formula  symmetry  theory  result
KCu2TeCl8  P-1  r2SCAN+rVV10  mean atomic volume 26 Å³/atom
EuCu(CO3)2  C2/c  r2SCAN+U  volume magnetization μ_0M 0.62 T; spin polarization ratio at the Fermi level 100 %
Cs2Cu(SO4)2·6H2O  P21/c  r²SCAN  electron density-of-states effective mass 15 m0; conduction-band effective DOS at 300 K 1.4e+21 cm^-3; energy offset of the next same-spin conduction band 0.00 eV; E_CBM(opposite spin) − E_CBM 3.13 eV; hole DOS effective mass 14 m0; hole effective density of states (Nv) at 300 K 1.3e+21 cm^-3
Li4Sc3GaS8  R-3m  r²SCAN  electron density-of-states effective mass 0.47 m0; conduction-band effective DOS at 300 K 8.1e+18 cm^-3; E_CB2 − E_CB1 0.94 eV; hole eff. mass 0.76 m0; hole DOS effective mass 2.2 m0; hole effective density of states (Nv) at 300 K 8.3e+19 cm^-3